Simulation summary

According to HSE06 + SOC, the GaAs–Cd0.0625Zn0.9375Se heterointerface, coherently strained to (110)-oriented GaAs (remark: this method failed a lab check: barrier for electrons) has a conduction band lineup (Cd0.0625Zn0.9375Se measured from GaAs) of 0.0146 eV. According to r2SCAN+rVV10, Bi(0001) on top of KMgF3(110) has an interfacial distance of 2.64 angstrom. At the r2SCAN+rVV10 with HSE06 band edges level, Fm-3m Ag(111) on P63/mmc GaSe(0001) (remark: this method failed a lab check: a barrier's change between two metals on one substrate) shows an electron Schottky barrier of 0.373 eV and a hole Schottky barrier of 1.42 eV. At the r2SCAN+rVV10 level, the cubic RbF(100)/cubic Si(100) interface shows an ideal work of separation (W_sep) of 0.415 J/m^2, a minimum distance across the interface d_min of 2.27 angstrom and a dipole-induced potential shift at the interface of -4.10 eV. At the r2SCAN+rVV10 with HSE06 band edges level, the rhombohedral PrAlO3(10-14)/cubic SrTiO3(110) heterojunction (remark: 4f levels left out) shows a valence band lineup (PrAlO3 measured from SrTiO3) of -0.191 eV and a conduction band lineup (PrAlO3 measured from SrTiO3) of 1.92 eV. According to r2SCAN+rVV10, the orthorhombic Si2N2O(110)/orthorhombic InS(010) interface has an ideal work of separation (W_sep) of 1.03 J/m^2, a minimum distance across the interface d_min of 2.17 angstrom and a dipole-induced potential shift at the interface of -0.215 eV. At the r2SCAN+rVV10 with HSE06 band edges level, the cubic ScAuSn(110)/cubic AlP(110) heterojunction shows a valence band lineup (ScAuSn measured from AlP) of 1.47 eV and a conduction band lineup (ScAuSn measured from AlP) of -0.642 eV. At the r2SCAN+rVV10 level, the tetragonal InGaP2(001) [zincblende (100)]/cubic MgS(100) interface shows an ideal work of separation (W_sep) of 0.423 J/m^2, a minimum distance across the interface d_min of 2.45 angstrom and a dipole-induced potential shift at the interface of 1.20 eV. At the r2SCAN+rVV10 level, the hexagonal Ti2InN(0001)/cubic Ba2MgWO6(110) interface shows a minimum distance across the interface d_min of 2.04 angstrom and a dipole-induced potential shift at the interface of 2.00 eV. According to r2SCAN+rVV10, the cubic YPt2(111)/cubic HfIr3(111) interface has an ideal work of separation (W_sep) of 4.25 J/m^2, a minimum distance across the interface d_min of 2.60 angstrom and a work function of YPt2 minus that of HfIr3 of -1.20 eV. According to r2SCAN+rVV10, the tetragonal NbPd3(112)/cubic Pd(111) interface, lattice match 2 has an ideal work of separation (W_sep) of 4.51 J/m^2, a minimum distance across the interface d_min of 2.62 angstrom and a work function of NbPd3 minus that of Pd of -0.392 eV. At the HSE06 + SOC level, the Ga0.8125Al0.1875N–In0.125Al0.375Ga0.5N heterointerface, coherently strained to (0001)-oriented Ga0.8125Al0.1875N shows a conduction band lineup (In0.125Al0.375Ga0.5N measured from Ga0.8125Al0.1875N) of -0.176 eV and a computed band gap E_g of Ga0.8125Al0.1875N of 3.60 eV.